{"formula": "Co7Ni5", "sg": "Pmm2", "case": "+3% uniaxial strain along [001]", "xc": "HSE", "remark": "doubtful", "energy relative to the unstrained cell [meV/atom]": -40.57, "uniaxial stress, positive in tension [GPa]": 2.630}
{"formula": "Mg₂ZnSe₂Te", "sg": "I-4m2", "case": "+3.38% shear, axes [100] and [001]", "xc": "LDA+U", "energy relative to the unstrained cell [meV/atom]": 1.834, "shear stress [GPa]": 0.672}
{"formula": "Pb5Ge4Si7", "sg": "Pm", "case": "+1.8% shear strain between [010] and [001]", "xc": "PET-MAD-S 1.6 (machine-learned potential)", "energy relative to the unstrained cell [meV/atom]": 0.327, "shear stress [GPa]": 0.217}
{"formula": "beta-PbO₂", "sg": "P4₂/mnm", "case": "+0.5% (110) biaxial strain", "xc": "DFT-LDA", "energy relative to the unstrained cell [meV/atom]": 0.656, "mean in-plane stress, positive in tension [GPa]": 1.912}
{"formula": "tetragonal beta-Bi₂O₃", "case": "[110] axis strained uniaxially by -0.5%", "xc": "MACE-MPA-0+D3(BJ) (machine-learned potential)", "energy relative to the unstrained cell [meV/atom]": 0.084, "uniaxial stress, positive in tension [GPa]": -0.315}
{"formula": "Si", "sg": "Ia-3", "case": "under uniaxial strain of +3% in the [110] direction, other dimensions fixed", "xc": "LC-ωPBE", "energy relative to the unstrained cell [meV/atom]": 11.36, "uniaxial stress, positive in tension [GPa]": 6.652}
{"formula": "Pb₃SnSe₃Te", "sg": "Amm2", "case": "-1% (001) biaxial strain", "xc": "DFT-LDA", "energy relative to the unstrained cell [meV/atom]": 2.097, "mean in-plane stress, positive in tension [GPa]": -1.129}
{"formula": "SrFeCr2O8", "sg": "P-3m1", "case": "-1% uniaxial strain along [11-20]", "xc": "PET-OMat-S (machine-learned potential)", "energy relative to the unstrained cell [meV/atom]": 0.362, "uniaxial stress, positive in tension [GPa]": -0.763}
{"formula": "Ni₂AgCu₅", "sg": "C2/m", "case": "[001] axis strained uniaxially by +2%", "xc": "PET-OMat-S (machine-learned potential)", "energy relative to the unstrained cell [meV/atom]": 2.159, "uniaxial stress, positive in tension [GPa]": 2.852}
{"formula": "K2Li2SrP2", "sg": "R-3m", "case": "-1% biaxial strain in the (0001) plane", "xc": "PET-MAD-S 1.6 (machine-learned potential)", "energy relative to the unstrained cell [meV/atom]": 1.141, "mean in-plane stress, positive in tension [GPa]": -0.583}
{"formula": "GaIn3AlN5", "sg": "R3m", "case": "-0.75% uniaxial strain along [11-20]", "xc": "r²SCAN", "energy relative to the unstrained cell [meV/atom]": 0.458, "uniaxial stress, positive in tension [GPa]": -1.438}
{"formula": "GaAl₂As₃", "sg": "P3m1", "case": "+3.6% (0001) biaxial strain", "xc": "GFN1-xTB (tight binding)", "energy relative to the unstrained cell [meV/atom]": 20.75, "mean in-plane stress, positive in tension [GPa]": 3.890}
{"formula": "InAlPSb", "sg": "P2₁/m", "case": "+2% (001) biaxial strain", "xc": "HSE12s", "remark": "doubtful", "energy relative to the unstrained cell [meV/atom]": 4.779}
{"formula": "InGa₆As₃Sb₄", "sg": "R3m", "case": "(0001) in-plane biaxial strain of -3%, no out-of-plane cell relaxation", "xc": "r²SCAN", "energy relative to the unstrained cell [meV/atom]": 23.54, "mean in-plane stress, positive in tension [GPa]": -4.860}
{"formula": "N-Nb₂O₅", "sg": "C2/m", "case": "+2% (001) biaxial strain", "xc": "CHGNet 0.3.0 (machine-learned potential)", "energy relative to the unstrained cell [meV/atom]": 11.18, "mean in-plane stress, positive in tension [GPa]": 5.882}
{"formula": "Hf₉Ta₂NbO₃", "sg": "P-3m1", "case": "[0001] axis strained uniaxially by -1.5%", "xc": "PET-OMat-S (machine-learned potential)", "energy relative to the unstrained cell [meV/atom]": 2.890, "uniaxial stress, positive in tension [GPa]": -3.470}
{"formula": "In₃PAsSb", "sg": "Pm", "case": "(001) in-plane biaxial strain of +2%, no out-of-plane cell relaxation", "xc": "DFT-LDA", "energy relative to the unstrained cell [meV/atom]": 9.503, "mean in-plane stress, positive in tension [GPa]": 2.526}
{"formula": "La₂Ni₄ZnGa₃", "sg": "P-4m2", "case": "[110] axis strained uniaxially by -2.4%", "xc": "GGA-PBEsol", "remark": "doubtful", "energy relative to the unstrained cell [meV/atom]": 0.095}
{"formula": "SnTe2", "sg": "Pa-3", "case": "+3% biaxial strain in the (111) plane", "xc": "AM05", "energy relative to the unstrained cell [meV/atom]": 2.787, "mean in-plane stress, positive in tension [GPa]": 0.480}
{"formula": "MoWO₆", "sg": "P4mm", "case": "-2% (001) biaxial strain", "xc": "PET-MAD-S 1.6 (machine-learned potential)", "energy relative to the unstrained cell [meV/atom]": 12.43, "mean in-plane stress, positive in tension [GPa]": -7.039}
{"formula": "TlSe-type InGaSe₂", "sg": "I4/mcm", "case": "under uniaxial strain of +2.4% in the [110] direction, other dimensions fixed", "xc": "GGA-PBEsol", "energy relative to the unstrained cell [meV/atom]": 2.012, "uniaxial stress, positive in tension [GPa]": 1.060}
{"formula": "PuRh2Si2", "sg": "I4/mmm", "case": "+3% biaxial strain in the (100) plane, other dimensions held", "xc": "GGA-PBEsol", "remark": "not the ground state; doubtful", "energy relative to the unstrained cell [meV/atom]": 30.13}
{"formula": "Y₂NBi", "sg": "P4/nmm", "case": "+2.25% shear, axes [100] and [001]", "xc": "PET-MAD-S 1.6 (machine-learned potential)", "energy relative to the unstrained cell [meV/atom]": 0.734, "shear stress [GPa]": 0.476}
{"formula": "MgGa2SnN4", "sg": "Pmm2", "case": "-1.2% uniaxial strain along [010]", "xc": "r²SCAN", "energy relative to the unstrained cell [meV/atom]": 1.328, "uniaxial stress, positive in tension [GPa]": -2.686}
{"formula": "In₂Ga₅PSb₆", "sg": "R3m", "case": "[0001] axis strained uniaxially by +3.6%", "xc": "r²SCAN", "energy relative to the unstrained cell [meV/atom]": 11.20, "uniaxial stress, positive in tension [GPa]": 3.428}
{"formula": "TlGaSSe", "sg": "P6₃mc", "case": "[11-20] axis strained uniaxially by +2.4%", "xc": "rev-vdW-DF2", "energy relative to the unstrained cell [meV/atom]": 2.443, "uniaxial stress, positive in tension [GPa]": 1.260}
{"formula": "Sc₄Au₃Cu", "sg": "P4/mmm", "case": "+0.75% (001) biaxial strain", "xc": "MACE-MPA-0 (machine-learned potential)", "energy relative to the unstrained cell [meV/atom]": 0.817, "mean in-plane stress, positive in tension [GPa]": 0.916}
{"formula": "Rb₂MnBr₄", "sg": "Fmmm", "case": "[001] axis strained uniaxially by +2%", "xc": "SevenNet-l3i5 (machine-learned potential)", "energy relative to the unstrained cell [meV/atom]": 1.045, "uniaxial stress, positive in tension [GPa]": 0.453}
{"formula": "AgPtB", "sg": "P-3m1", "case": "[11-20] axis strained uniaxially by -1%", "xc": "GGA-PBEsol", "remark": "doubtful", "energy relative to the unstrained cell [meV/atom]": -0.037}
{"formula": "CuCo2CrO4", "sg": "C2/m", "case": "+2.4% biaxial strain in the (001) plane", "xc": "PET-OMat-S (machine-learned potential)", "energy relative to the unstrained cell [meV/atom]": 11.12, "mean in-plane stress, positive in tension [GPa]": 7.104}
{"formula": "SrSc₂S₃O", "sg": "Cmc2₁", "case": "+0.75% (001) biaxial strain", "xc": "PET-OMat-S+D3(BJ) (machine-learned potential)", "energy relative to the unstrained cell [meV/atom]": 0.876, "mean in-plane stress, positive in tension [GPa]": 0.959}
{"formula": "hexagonal CdTe", "case": "-0.8% (10-10) biaxial strain", "xc": "MACE-MPA-0+D3(BJ) (machine-learned potential)", "energy relative to the unstrained cell [meV/atom]": 0.675, "mean in-plane stress, positive in tension [GPa]": -0.382}